Task: estimate the r2SCAN result for Al2O4Sn (Ama2) (at 600 K).
Answer: lattice thermal conductivity within one 100 nm grain (a) 2.1 W/(m K), lattice thermal conductivity within one 100 nm grain (b) 2.5 W/(m K) and lattice thermal conductivity within one 100 nm grain (c) 2.2 W/(m K)

Q: What does r2SCAN give for LaVO4 (lanthanum orthovanadate) (P21/c) (at 300 K)?
A: The lattice thermal conductivity within one 100 nm grain (a) is 2.3 W/(m K), the lattice thermal conductivity within one 100 nm grain (b) is 1.8 W/(m K) and the lattice thermal conductivity within one 100 nm grain (c) is 2.0 W/(m K).